1. ZrHf₅C₃N₃ (space group P3m1, No. 156), Ti_Hf (site 3 of 5), 1 in 15: mBEEF (remark: doubtful: it includes the strain energy of another functional's geometry) substitution energy 0.39 eV
2. Sn₅In₄ (space group I4/mmm, No. 139), Ga_Sn (next to 8 In and 4 Sn), 1 in 15: optB88-vdW (remark: doubtful: it includes the strain energy of another functional's geometry) substitution energy 0.16 eV
3. Sn2SSe2Te (space group C2/m), Cl substituting for Te, 1 in 4: r2SCAN+rVV10+SOC (remark: doubtful: it includes the strain energy of another functional's geometry) substitution energy -1.28 eV
4. In₂Pt (space group Fm-3m, No. 225), Mg_In, 1 in 16: PET-MAD-S 1.6 (machine-learned potential) substitution energy -0.33 eV
5. Al₃In₂As₃Sb₂ (space group Imm2, No. 44), P_Sb (next to 4 Al), 1 in 10: PET-OMat-S (machine-learned potential) substitution energy -0.81 eV
6. MnCr₄AgSe₈ (space group I-4m2, No. 119), Sb_Se (next to 3 Cr and 1 Mn), 1 in 16: WC (remark: doubtful: it includes the strain energy of another functional's geometry) substitution energy 1.74 eV
7. In2Al4N3P3 (space group P3m1), Fe substituting for Al (site 4 of 4), 1 in 12: r2SCAN+rVV10 (remark: doubtful: it includes the strain energy of another functional's geometry) substitution energy 1.85 eV
8. beta1-AlCu₃, Ge_Al, 1 in 8: PET-OMAD-S (machine-learned potential) substitution energy 0.68 eV
9. Na5GaGe2 (space group P21/m), Pb substituting for Ga, 1 in 4: PET-OMAD-S (machine-learned potential) substitution energy 0.69 eV
10. chalcopyrite SnZnP₂, Pt_Sn, 1 in 10: SevenNet-0 (machine-learned potential) substitution energy -0.02 eV
11. D022 Al₃Ti, Au_Al (site 1 of 2), 1 in 27: vdW-DF2 (remark: doubtful: it includes the strain energy of another functional's geometry) substitution energy 0.91 eV
12. ScHCl (space group R-3m, No. 166), Bi_Sc, 1 in 8: rev-vdW-DF2 (remark: doubtful: it includes the strain energy of another functional's geometry) substitution energy 4.56 eV
13. AgCr₂S₄ (space group I4₁/amd, No. 141), Hg_Ag, 1 in 4: rMS-RPBEl (remark: doubtful: it includes the strain energy of another functional's geometry) substitution energy -0.37 eV
14. pyrite-type PdN₂, Ti_Pd, 1 in 16: r2SCAN+D3(BJ) substitution energy -2.28 eV
15. Zn₂HgMgS₄ (space group I-42m, No. 121), Sb_S, 1 in 16: r2SCAN (remark: doubtful) substitution energy 2.95 eV
16. Zr5Ir3 (space group P63/mcm), Ni substituting for Ir, 1 in 12: PBEsol substitution energy 1.26 eV